Calculated properties

| Crystal | Symmetry | Case | Theory | Remark | Result |
|---|---|---|---|---|---|
| cubic AuSbAs | P213 | at 4 GPa | SCAN | - | reflectivity at 589 nm 58.67 %; refractive index at 193 nm 1.143; k (193 nm) 2.066 |
| monoclinic ordered Sn0.5Ge0.5S0.5Se0.5 | P2/m | - | MACE-MPA-0 (machine-learned potential) | without LO-TO splitting | highest-frequency Γ mode without LO–TO splitting 207 cm⁻¹ |